Calculated properties

Tl₂CaO₄ (Cmcm, orthorhombic) / DFT (r2SCAN) / decomposition energy per O₂ released 1.84 eV per molecule / mass loss as O₂ in the first decomposition step 2.3 %
Sr2HfZrO6 (C2/m) / DFT (r2SCAN) (remark: the crystal is unstable) / decomposition energy per O₂ released 11.92 eV per molecule
K₃CoO₂(O₂) (Pmmm, orthorhombic), species: O2, start: crystal / r²SCAN+U (remark: the crystal is unstable) / decomposition energy per O₂ released -6.21 eV per molecule
Na₂AgO₂ (Immm, orthorhombic) / DFT (r2SCAN) (remark: the crystal is unstable) / decomposition energy per O₂ released 0.29 eV per molecule
SrAgO2 (C2/m) / DFT (r2SCAN) (remark: the crystal is unstable) / decomposition energy per O₂ released -0.52 eV per molecule
LiCuPO₄ (I4̄, tetragonal) / vdW-DF3-opt2 (remark: the crystal is unstable) / decomposition energy per O₂ released 1.20 eV per molecule
Ra₂FePdO₆ (P2/c, monoclinic), species: O2, start: crystal / r²SCAN+U (remark: the crystal is unstable) / decomposition energy per O₂ released 0.89 eV per molecule
SrLaFe₂O₆ (P321, trigonal) / r²SCAN+U / decomposition energy per O₂ released 1.44 eV per molecule / mass loss as O₂ in the first decomposition step 1.8 %
Na₂CaPbO₄ (P2/c, monoclinic) / DFT (r2SCAN) (remark: the crystal is unstable) / decomposition energy per O₂ released 3.27 eV per molecule
tetragonal Ba₂GdTaO₆ / DFT (r2SCAN) / decomposition energy per O₂ released 11.04 eV per molecule / mass loss as O₂ in the first decomposition step 9.0 %
Tl₂Ba₂O₅ (Ima2, orthorhombic) / DFT (r2SCAN) / decomposition energy per O₂ released 2.79 eV per molecule / mass loss as O₂ in the first decomposition step 4.2 %
K₄LiIO₆ (C2/m, monoclinic) / DFT (r2SCAN) (remark: the crystal is unstable) / decomposition energy per O₂ released 1.63 eV per molecule
Fr₃MnO₄ (P2₁/m, monoclinic) / r²SCAN+U / decomposition energy per O₂ released 5.86 eV per molecule / mass loss as O₂ in the first decomposition step 2.0 %
RaBaPb₂O₆ (Imm2, orthorhombic) / DFT (r2SCAN) (remark: the crystal is unstable) / decomposition energy per O₂ released 2.06 eV per molecule
Ra₃FeO₅ (I422, tetragonal) / DFT (r2SCAN) / decomposition energy per O₂ released 5.53 eV per molecule / mass loss as O₂ in the first decomposition step 1.0 %
CaC2-type BaO₂ / DFT (r2SCAN) / decomposition energy per O₂ released 1.49 eV per molecule / mass loss as O₂ in the first decomposition step 9.4 %
ordered Ba₀.₂₅Sr₀.₇₅CoO₃ (P1̄, triclinic) / r²SCAN+U (remark: the crystal is unstable) / decomposition energy per O₂ released -1.90 eV per molecule
NaNi₂O₄ (R3̄m, rhombohedral), species: O2 / DFT (r2SCAN) / decomposition energy per O₂ released 1.44 eV per molecule / mass loss as O₂ in the first decomposition step 2.7 %
Ra₃BaCo₄O₁₂ (Imm2, orthorhombic) / r²SCAN+U (remark: the crystal is unstable) / decomposition energy per O₂ released 2.50 eV per molecule
NaLa₂BiO₆ (P2₁/c, monoclinic) / DFT (r2SCAN) (remark: the crystal is unstable) / decomposition energy per O₂ released 1.44 eV per molecule
NaRa₂IO₆ (P6₃/mmc, hexagonal) / DFT (r2SCAN) (remark: the crystal is unstable) / decomposition energy per O₂ released 2.29 eV per molecule
PbAc₂MgO₆ (P2₁/c, monoclinic) / DFT (r2SCAN) / decomposition energy per O₂ released 2.23 eV per molecule / mass loss as O₂ in the first decomposition step 2.0 %
NaRa2OsO6 (P-3m1) / DFT (r2SCAN) (remark: the crystal is unstable) / decomposition energy per O₂ released 5.20 eV per molecule
KTlO₂ (R3̄m, rhombohedral) / DFT (r2SCAN) / decomposition energy per O₂ released 2.84 eV per molecule / mass loss as O₂ in the first decomposition step 5.8 %